Formula	System	Theory	Remark	Trap energy E_T − E_V for the 0/-1 transition, with E_V of 4H-SiC [eV]
substitutional Al at a Si dangling-bond site with two C and one N back bonds near the nitrided SiO2/4H-SiC(11-20) interface	0.7 Å into the 4H-SiC from interface 2	TASK	one site in one model; the same calculation in HSE06 missed its lab check	2.94